Simulation summary

compound	space group	case	method	remark	result
CaCdPb	P-62m	(10-10) surface, 6.7 Å film	r2SCAN meta-GGA	doubtful	density of states within about 0.2 eV of the Fermi level 0.622 states/eV per atom
PtZrSi2(001) slab	Cmcm, No. 63	9.8 Å film	MS-B86bl	-	density of states within about 0.2 eV of the Fermi level 0.416 states/eV per atom
Co2NbMg	-	(110)-oriented film, about 11 Å thick, with Ga for the outermost Mg	HSE06 hybrid DFT	-	density of states within about 0.2 eV of the Fermi level 0.360 states/eV per atom; spin polarisation near the Fermi level 14.84 %; largest spin moment on one atom 1.702 μB
Ag2HgSiSe3Te	Cm	-	vdW-DF2	-	density of states within about 0.2 eV of the Fermi level 0.055 states/eV per atom
CaSr6Ba2(100) slab	C2/m, No. 12	12.6 Å film	HSEsol	doubtful	density of states within about 0.2 eV of the Fermi level 1.266 states/eV per atom
Zn2IrGe(0001) slab	P6_3/mmc, No. 194	4.1 Å film	HSE06 hybrid DFT	-	density of states within about 0.2 eV of the Fermi level 0.166 states/eV per atom
AlGa2Ni4Y	R-3m, No. 166	-	HISS	-	density of states within about 0.2 eV of the Fermi level 0.331 states/eV per atom
Sn3CuNi3	Cm, No. 8	-	r2SCAN meta-GGA	-	density of states within about 0.2 eV of the Fermi level 0.506 states/eV per atom